[r²SCAN] FeTa4P (P4/mcc), (100)-oriented surface, outermost layer P, subsurface Ta and, on the other side, outermost layer Ta, subsurface Ta and Fe: mean surface energy = 2.56 J/m², mean tensile surface stress averaged over directions = -0.4 N/m
[r²SCAN on a learned potential's paths] Mo3BaO10 (P2_1/c), migration of the barium vacancy, ion charge: 2, path: the easiest that leads in all three directions: migration barrier in all three directions = 3.66 eV
[r²SCAN] V3B2 (P4/mbm), dilute solid solution of copper (remark: it replaces V): heat of solution at saturation = 1.20 eV, change of volume = -1.3 Å³ per solute atom
[r²SCAN+rVV10] Te2Se (R3m), (11-20) surface, ending in Te2Se over Te2Se, from the bulk band edges: electron affinity = 4.53 eV
[HSE06] hafnon (HfSiO4), boron-on-silicon substitution next to a boron-on-silicon substitution (remark: the host may rearrange around B_Si–B_Si(+1); a lower state of B_Si–B_Si(+1) may be missing): binding energy (positive if they attract) (B_Si(0) + B_Si(+1) → B_Si–B_Si(+1)) = 1.76 eV
[r²SCAN] Hf3TiSb2 (Immm), (001) surface, ending in Hf over Sb: tensile surface stress averaged over directions = -2.1 N/m
[r²SCAN] Ni2SrSb2 (I4/mmm), (001)-oriented surface, outermost layer a half layer of Sr, subsurface Sb: outer atoms move out from slab middle (Sr) = -0.39 Å
[r²SCAN] C15 CaPd2 (Fd-3m), (110) surface, ending in half a plane of Pd over CaPd: tensile surface stress averaged over directions = 1.1 N/m
[r²SCAN with HSE06 band edges] Zn2MgS3 (Imm2), lithium-on-zinc substitution: emission width at 300 K (electron capture at charge 0) = 0.45 eV
[r²SCAN] Sc4In3Al (P4/mmm), (104) surface, ending in Sc4In3Al over Sc4In3Al: surface energy = 1.15 J/m2
[PBE0] monoclinic HfO2 (P2_1/c), scandium-on-hafnium substitution: transition level above valence band (0/-1) = 0.94 eV
[r²SCAN] IrBa2O4 (I4/mmm), (101)-oriented surface, outermost layer a half layer of Ba, subsurface O: work function = 1.57 eV